compound  symmetry  functional  remark  formation energy referenced to the P2/m phases of K<sub>2</sub>CdPbO<sub>4</sub> and Cs<sub>2</sub>CdPbO<sub>4</sub> [meV/atom]
CsKCdPbO4  P2/m  BLYP  doubtful: it includes the strain energy of another functional's geometry  35.71